r2SCAN ΔSCF on r2SCAN+rVV10 geometries run on (2×2)-O/Ru(0001) (0.25 ML, hcp hollow), surface Ru atom (bonded to 9 Ru, and to Cl of the adsorbate; 1.2 Å below the adsorbate-free surface's top heavy atom; one of 2 alike) beside reacted SiMe3Cl (split into C3H9Si (on O) and Cl (on Ru)), areal coverage of 0.99 per square nanometer (remark: its lab check passed, but had no case like this; other products may be lower) finished: core-level Ru 3d5/2 binding energy (from the Fermi level, calibrated to one measured line) = 279.63 eV, core-level Ru 3d5/2 binding-energy shift (relative to the substrate's own line) = -0.36 eV, initial-state part of the Ru 3d5/2 shift (relative to the substrate's own line) = -0.31 eV, final-state (screening) part of the Ru 3d5/2 shift (relative to the substrate's own line) = -0.05 eV